At the HSE06 level, HfZr2N4 (Cmcm, #63) shows a volume of 12.0 Å³/atom.

At the r2SCAN level, SmTiO2N (Pmn21) shows a shear modulus of 105 GPa and a Young's modulus of 268 GPa.

At the the study of a defect (r2SCAN, against HSE06's band edges) level, Co on Zn's site in spinel ZnGa2O4 (Fd-3m) shows a defect's formation energy in mid-gap, under the growth that favours it of -0.08 eV.

According to r2SCAN, La3Ta3N8 (P4/mmm, #123) has a formation energy of -1.56 eV/atom.

According to r2SCAN, the Ni2Cu2Zn3Sn(01-18) surface (R-3m, #166) (remark: on (01−18), nearest to Ni) has a barrier to splitting gaseous H2 in r2SCAN of 0.16 eV.

At the HSE06 level, PbCdTeO6 (C2, #5) shows a calculated band gap of 1.24 eV.

At the r2SCAN level, KVO2(OH)2 (P21) shows a depth of the self-trapped electron's level of 3.52 eV, an electron self-trapping energy of 1.59 eV and a depth of the level of an electron self-trapped on V of 3.52 eV.

According to r2SCAN+D4, Li2YBiTe (P-3m1, #164) has a volume of 26.4 Å³/atom.

According to HSE06+D3, LuAl3S6 (R3m, #160) has a formation energy of -1.44 eV/atom.

At the HSE06 level, SrCaTeSe (R3m, #160) shows a calculated least direct gap of 3.18 eV and a calculated band gap with spin-orbit coupling of 2.11 eV.

At the r2SCAN level, the cristobalite-like boron orthophosphate(100) surface shows a surface energy of 0.81 J/m2.

According to DD-RSH-CAM, as a correction to r2SCAN, the In2SiB6O12(0001) surface (R-3, #148) has an electron affinity by DD-RSH-CAM of 0.91 eV.

According to r2SCAN, half-Heusler HfIrAs has a shear modulus of 66 GPa and a Young's modulus of 175 GPa.

According to the study of doping limits (r2SCAN, against HSE06's band edges), K2ZnSi (Cmcm, #63) has a p-type doping limit above the valence-band top of -0.41 eV and a n-type doping limit below the conduction-band bottom of -0.41 eV.

At the r2SCAN level, dipotassium peroxide (Cmce, #64) shows a net magnetic moment of 0.00 μB/atom.

According to r2SCAN, the point defect V_O^× in Y8AlSi2O16(AsO4) (P1, #1) (O-rich limit) has a formation energy of 2.66 eV.

At the r2SCAN+rVV10 level, Hf4Ge5Se5 (I4mm, #107) shows a volume of 19.8 Å³/atom.

At the r2SCAN+rVV10 level, NaSbTe2 (Fd-3m, #227) (remark: without LO-TO splitting) shows a highest zone-center phonon frequency of 164 cm-1.

According to r2SCAN, the Fe2Pd5(11-3) surface (C2/c, #15) has a work function of 4.71 eV.

According to r2SCAN+rVV10, LiOH·H2O (C222_1, #20) has a bulk modulus of 42 GPa.

According to r2SCAN+rVV10, GdSb12As10PTe36 (Cm) has a formation energy of -0.11 eV/atom.

At the r2SCAN level, Ca12HgO13 (I4/m, #87) shows a volume of 13.8 Å³/atom.

At the r2SCAN level, Ba2O (Pa-3, #205) shows a volume of 27.7 Å³/atom.

According to r2SCAN, Zr2Mn2FeSi (Cmcm, #63) has a shear modulus of 96 GPa and a Young's modulus of 226 GPa.